With r²SCAN+rVV10, we obtain for KRbCs2I4 [No. 25] an enthalpy of formation of -1.73 eV/atom.
With r2SCAN meta-GGA, we obtain for CaPtH5 [Immm] an enthalpy of formation of -0.51 eV/atom.
With r2SCAN meta-GGA, we obtain for K3AlO3 [C2/m] an enthalpy of formation of -2.17 eV/atom.
With optB86b-vdW, we obtain for AuSnAs [Cc] an enthalpy of formation of -0.11 eV/atom.
With r2SCAN meta-GGA, we obtain for UB6 [No. 221] an enthalpy of formation of -0.39 eV/atom.
Calculations on Be2NaAs2 [No. 139] with r²SCAN+rVV10 yield an enthalpy of formation of -0.35 eV/atom.
Calculations on Hg3LiS3I [No. 160] with r2SCAN meta-GGA yield an enthalpy of formation of -0.47 eV/atom.
With r²SCAN+rVV10, we obtain for Ba2NaO [No. 67] an enthalpy of formation of -1.43 eV/atom.
Calculations on Cd2Bi2S3I4 [No. 164] with r²SCAN+D4 yield an enthalpy of formation of -0.57 eV/atom.
Calculations on chalcopyrite lithium indium telluride with r²SCAN+rVV10 yield an enthalpy of formation of -0.75 eV/atom.
Calculations on Na3RbHF3 [No. 221] with r2SCAN meta-GGA yield an enthalpy of formation of -2.12 eV/atom.
Calculations on Li2MnF4 [Cmmm] with r²SCAN+U yield an enthalpy of formation of -2.96 eV/atom.
With r2SCAN meta-GGA, we obtain for Nb4BAs3 [No. 160] an enthalpy of formation of -0.78 eV/atom.
Calculations on NbBiSr2O6 [No. 14] with r2SCAN meta-GGA yield an enthalpy of formation of -2.69 eV/atom.
With r2SCAN meta-GGA, we obtain for LaYO2Te [P4/nmm] an enthalpy of formation of -3.26 eV/atom.
With r2SCAN meta-GGA, we obtain for Ba2Ag3Cd [Imm2] an enthalpy of formation of -0.29 eV/atom.
With r²SCAN+rVV10, we obtain for SnGeCl4 [Amm2] an enthalpy of formation of -0.92 eV/atom.
With r²SCAN+rVV10, we obtain for Si4Se3 [R-3] an enthalpy of formation of -0.28 eV/atom.
Calculations on lutetium bromide [No. 194] with HSE06+D3 yield an enthalpy of formation of -1.91 eV/atom.
Calculations on BiMn2Sb [No. 59] with r2SCAN meta-GGA yield an enthalpy of formation of -0.14 eV/atom.
With r²SCAN+rVV10, we obtain for SnAs2S [No. 31] an enthalpy of formation of -0.25 eV/atom.
With r2SCAN meta-GGA, we obtain for CuTi2H3 [No. 139] an enthalpy of formation of -0.22 eV/atom.
Calculations on In4HfPa2 [No. 127] with r2SCAN meta-GGA yield an enthalpy of formation of 0.02 eV/atom.
Calculations on MoTiC2 [No. 194] with r2SCAN meta-GGA yield an enthalpy of formation of -0.63 eV/atom.
With r2SCAN meta-GGA, we obtain for Be3Zr2Si [No. 59] an enthalpy of formation of -0.50 eV/atom.
Calculations on Ga2PtCl6 [No. 225] with rev-vdW-DF2 yield an enthalpy of formation of -0.77 eV/atom.
Experiment gives LiHg (Pm-3m) a formation enthalpy of -88 kJ/mol. Calculations on CsCl-type LiHg [Pm-3m] with r²SCAN+rVV10 yield an enthalpy of formation of -0.38 eV/atom.
Calculations on Li2ZnF4 [C2/m] with rev-vdW-DF2 yield an enthalpy of formation of -2.77 eV/atom.
With r2SCAN meta-GGA, we obtain for HgSnBiSb [P-3m1] an enthalpy of formation of 0.05 eV/atom.
With r²SCAN+rVV10, we obtain for PtRa4Se3 [No. 221] an enthalpy of formation of -1.82 eV/atom.
With r²SCAN+D4, we obtain for Sc2Te2ICl [P21/m] an enthalpy of formation of -1.64 eV/atom.
Calculations on Ru4CsP2 [No. 65] with DFT (PBE) yield an enthalpy of formation of -0.28 eV/atom.